formula	symmetry	case	theory	result
GeSb$_{2}$Se$_{4}$	R3m	-	r²SCAN+rVV10	lattice constant a 3.987 Å; lattice constant c 39.58 Å; density 5.778 g/cm³; mean distance to the nearest neighbour 2.768 Å; mean spacing of the layers 13.19 Å
Ca$_{2}$ScAg$_{3}$	P4/mmm	point defect Cd$_\text{Ag}$ (14-fold site), 1 in 12	DFT (r2SCAN)	lattice constant a 3.570 Å; lattice constant c 10.98 Å; mean distance from the doped site to its 14 nearest neighbours 3.417 Å; change in volume per atom 0.887 %
LaPdAg$_{2}$In$_{4}$	R$\bar{3}$m	-	DFT (r2SCAN)	lattice constant a 4.671 Å; lattice constant c 28.59 Å
MnAu$_{2}$Zn	Fm$\bar{3}$m	-	DFT (PBEsol)	lattice constant a 6.266 Å; density 13.88 g/cm³; mean distance to the nearest neighbour 2.713 Å; mean distance from Mn to its 8 nearest neighbours 2.713 Å
Pt$_{7}$Ag$_{2}$	P$\bar{3}$1m	point defect Co$_\text{Pt}$ (next to 6 Ag and 6 Pt), 1 in 21	DFT (PBEsol)	lattice constant a 4.777 Å; lattice constant c 6.902 Å; mean distance from the doped site to its 12 nearest neighbours 2.743 Å; change in volume per atom -0.772 %
P-Ti$_{3}$AlC	-	point defect Nb$_\text{Al}$, 25% Nb	DFT (r2SCAN)	lattice constant a 4.190 Å; mean distance from the doped site to its 12 nearest neighbours 2.955 Å; change in volume per atom 1.697 %
CuGa$_{2}$Te$_{4}$	P$\bar{4}$2m	point defect Bi$_\text{Te}$, 1 in 16	DFT (r2SCAN)	lattice constant a 5.754 Å; lattice constant c 6.314 Å; mean distance from the doped site to its 3 nearest neighbours 2.752 Å; change in volume per atom 1.095 %
CuInSiSe$_{4}$	I$\bar{4}$	-	DFT (r2SCAN)	lattice constant a 5.835 Å; lattice constant c 10.36 Å